{"formula": "hydroxylated (001) surface of anatase TiO₂, bearing 4.7 terminal OH groups per square nanometre", "case": "reaction O-TiCl3* + H2O → O-TiCl2(OH)* + HCl (co-reactant's ligand exchange; following O-H* + TiCl4 → O-TiCl3* + HCl; the grafted Ti is bonded to one O and one OH of the surface), in-plane supercell area 1.28 nm²", "xc": "ωB97M-V//r2SCAN+rVV10", "remark": "not checked against measurements; other bonds change too", "reaction energy ΔE, separated reactants → separated products [eV]": -0.19}
{"formula": "isolated neutral Mn–W atom pair", "case": "lowest state found, V(r)/(Z_1Z_2e²/4πε_0r)", "xc": "scalar-relativistic r2SCAN", "remark": "not checked against measurements; lacks spin-orbit coupling, which matters here", "screening function φ(1.6 Å)": 0.000112, "screening function φ(1.8 Å)": -4.04e-05, "screening function φ(2 Å)": -0.000101}